| Compound | System | Functional | Remark | Result |
|---|---|---|---|---|
| H interstitial in low-density amorphous InGaZnO4 (4.75 g/cm³) | 168-atom sample no. 2 | HSE06 + transition-state theory with r2SCAN prefactors | a learned potential made the glass; the activation energy is too high, to judge by measurements | log10 of the defect's diffusivity in cm²/s (charge +1, at 100 °C) -23.4 |
| interstitial H in amorphous In2O3 (in cells of 150 atoms) | 150-atom sample no. 4 | HSE06 (relaxed in HSE06) + transition-state theory with r2SCAN prefactors | a learned potential made the glass; the activation energy is too high, to judge by measurements on In-Ga-Zn oxides | log10 of the defect's diffusivity in cm²/s (charge +1, at 100 °C) -17.3; log10 of the defect's diffusivity in cm²/s (charge +1, at 200 °C) -13.8; log10 of the defect's diffusivity in cm²/s (charge +1, at 300 °C) -11.7; log10 of the defect's diffusivity in cm²/s (charge +1, at 400 °C) -10.2 |
| interstitial hydrogen in amorphous indium zinc oxide (In:Zn = 1:1) | 162-atom sample no. 1 | HISS + transition-state theory with r2SCAN prefactors | a learned potential made the glass; the activation energy is too high, to judge by measurements | log10 of the defect's diffusivity in cm²/s (charge +1, at 100 °C) -16.8 |
| H_i defect in amorphous In-Ga-Zn oxide, cation ratio In:Ga:Zn = 1:4:1 | 174-atom sample no. 5 | HSE06 (relaxed in HSE06) + transition-state theory with r2SCAN prefactors | a learned potential made the glass; the activation energy is too high, to judge by measurements | log10 of the defect's diffusivity in cm²/s (at 300 °C, Fermi level at the conduction band minimum, with trapping at charge -1) -13.4 |
| interstitial hydrogen in amorphous indium tin oxide (In:Sn = 5:1) | 155-atom sample no. 4 | DD-PBE0 + transition-state theory with r2SCAN prefactors | a learned potential made the glass; the activation energy is too high, to judge by measurements on In-Ga-Zn oxides | log10 of the defect's diffusivity in cm²/s (charge +1, at 100 °C) -21.0; log10 of the defect's diffusivity in cm²/s (charge +1, at 200 °C) -16.9; log10 of the defect's diffusivity in cm²/s (charge +1, at 300 °C) -14.2; log10 of the defect's diffusivity in cm²/s (charge +1, at 400 °C) -12.3 |
| interstitial hydrogen in amorphous indium zinc oxide (In:Zn = 2:1) | mean over samples | HSE06 (relaxed in HSE06) + transition-state theory with r2SCAN prefactors | a learned potential made the glass; the activation energy is too high, to judge by measurements | log10 of the defect's diffusivity in cm²/s (at 100 °C, Fermi level at the conduction band minimum, with trapping at charge -1) -18.2; log10 of the defect's diffusivity in cm²/s (at 200 °C, Fermi level at the conduction band minimum, with trapping at charge -1) -14.7; log10 of the defect's diffusivity in cm²/s (at 300 °C, Fermi level at the conduction band minimum, with trapping at charge -1) -12.3 |
| interstitial H in amorphous In-Hf-Zn oxide (In:Hf:Zn = 3:1:2) | 145-atom sample no. 6 | HSE06 (relaxed in HSE06) + transition-state theory with r2SCAN prefactors | a learned potential made the glass; the activation energy is too high, to judge by measurements on In-Ga-Zn oxides; corrected for the glass's own relaxation | log10 of the defect's diffusivity in cm²/s (charge +1, at 100 °C) -23.3; log10 of the defect's diffusivity in cm²/s (charge +1, at 200 °C) -18.5; log10 of the defect's diffusivity in cm²/s (charge +1, at 300 °C) -15.4; log10 of the defect's diffusivity in cm²/s (charge +1, at 400 °C) -13.2 |